Simulation summary

Calculations on Heusler Ni2MnAl with r2SCAN yield a Ni 3d electron count per atom (filled states) of 8.9, an occupied Ni 3d band centre relative to E_F of -2.55 eV, a Mn 3d electron count per atom (filled states) of 5.6, an occupied Mn 3d band centre relative to E_F of -3.05 eV, an Al 3p electron count per atom (filled states) of 2.8 and an occupied Al 3p band centre relative to E_F of -4.00 eV.